DFT results

With rev-vdW-DF2, we obtain for the surface reaction c-C6(ads) → chain-C6(ads) on Mo(321) (chain-C6: a chain of bare carbon atoms, ring-C6: a ring of bare carbon atoms) a TS bond distance of the cleaving C–C bond of 2.04 Å, a magnitude of the imaginary vibrational wavenumber at the saddle point, slab kept rigid of 397 cm^-1, a Q_ads^TS (Bader, net) of -2.94 e and a ΔZPE‡ (forward) of -0.04 eV.

Calculations on loss of a C atom from CH3C(C)CH* to the Al/Ni-terminated NiAl(110) surface, leaving CH3CCH* + C* with rev-vdW-DF2 yield a TS bond distance of the cleaving C–C bond of 2.03 Å, a magnitude of the imaginary vibrational wavenumber at the saddle point, slab kept rigid of 324 cm^-1, a Q_ads^TS (Bader, net) of -2.69 e and a ΔZPE‡ (forward) of -0.07 eV.

With rev-vdW-DF2, we obtain for the reaction CH3C(C)(CH3)NH2* → CH3C(CH3)NH2* + C* on Rh(111) (remark: the barrier may be too low, as DFT didn't follow the whole path) a TS bond distance of the cleaving C–C bond of 2.53 Å, a magnitude of the imaginary vibrational wavenumber at the saddle point, slab kept rigid of 38 cm^-1, a Q_ads^TS (Bader, net) of 0.13 e and a ΔZPE‡ (forward) of -0.08 eV.

Calculations on the reaction CH2C(C)CCCH* → CH2C(C)C* + CHC* on Ru(10-15) with rev-vdW-DF2 yield a TS bond distance of the cleaving C–C bond of 2.02 Å, a magnitude of the imaginary vibrational wavenumber at the saddle point, slab kept rigid of 183 cm^-1, a Q_ads^TS (Bader, net) of -1.66 e and a ΔZPE‡ (forward) of -0.04 eV.

With rev-vdW-DF2, we obtain for the reaction cyclo[CCCHCHCH]* → CHCHCHCC* on Ni/Si-terminated NiSi(111) (remark: the surface itself rearranges) a TS bond distance of the cleaving C–C bond of 2.09 Å, a magnitude of the imaginary vibrational wavenumber at the saddle point, slab kept rigid of 524 cm^-1, a Q_ads^TS (Bader, net) of -2.59 e and a ΔZPE‡ (forward) of -0.10 eV.

With rev-vdW-DF2, we obtain for the decomposition of surface-bound CCCCC to surface-bound CCC and C2 on silicon-terminated CoSi2(111) (remark: the surface itself rearranges) a TS bond distance of the cleaving C–C bond of 2.21 Å, a magnitude of the imaginary vibrational wavenumber at the saddle point, slab kept rigid of 281 cm^-1, a Q_ads^TS (Bader, net) of -4.30 e and a ΔZPE‡ (forward) of -0.05 eV.

Calculations on Ir(211): C2H4* → 2 CH2* with rev-vdW-DF2 yield a TS bond distance of the cleaving C–C bond of 2.05 Å, a magnitude of the imaginary vibrational wavenumber at the saddle point, slab kept rigid of 448 cm^-1, a Q_ads^TS (Bader, net) of -0.25 e and a ΔZPE‡ (forward) of -0.07 eV.

Calculations on the reaction CH3CO* → CH3* + CO* on Co(0001) with rev-vdW-DF2 yield a TS bond distance of the cleaving C–C bond of 1.85 Å, a magnitude of the imaginary vibrational wavenumber at the saddle point, slab kept rigid of 442 cm^-1, a Q_ads^TS (Bader, net) of -0.49 e and a ΔZPE‡ (forward) of -0.07 eV.

Calculations on the dissociation step CH2C(ad) → CH2(ad) + C(ad) on a C54-TiSi2(131) slab terminated by Si and Ti atoms (lattice constants a < b < c) with rev-vdW-DF2 yield a TS bond distance of the cleaving C–C bond of 2.17 Å, a magnitude of the imaginary vibrational wavenumber at the saddle point, slab kept rigid of 321 cm^-1, a Q_ads^TS (Bader, net) of -2.57 e and a ΔZPE‡ (forward) of -0.09 eV.

Calculations on CHCCHCCH* → CHCCH* + CHC* on Si-terminated PtSi(011) (lattice parameters b < a < c) with rev-vdW-DF2 (remark: a much lower path may exist) yield a TS bond distance of the cleaving C–C bond of 2.15 Å, a magnitude of the imaginary vibrational wavenumber at the saddle point, slab kept rigid of 373 cm^-1, a Q_ads^TS (Bader, net) of -1.85 e and a ΔZPE‡ (forward) of -0.11 eV.

With rev-vdW-DF2, we obtain for C2H5* dissociation into CH3* and CH2* on Ni(111) a TS bond distance of the cleaving C–C bond of 2.08 Å, a magnitude of the imaginary vibrational wavenumber at the saddle point, slab kept rigid of 388 cm^-1, a Q_ads^TS (Bader, net) of -0.36 e and a ΔZPE‡ (forward) of -0.11 eV.

Calculations on the reaction CH3C(CH2)(CH3)N* → CH3C(CH3)N* + CH2* on W(110) with rev-vdW-DF2 yield a TS bond distance of the cleaving C–C bond of 2.09 Å, a magnitude of the imaginary vibrational wavenumber at the saddle point, slab kept rigid of 380 cm^-1, a Q_ads^TS (Bader, net) of -1.47 e and a ΔZPE‡ (forward) of -0.10 eV.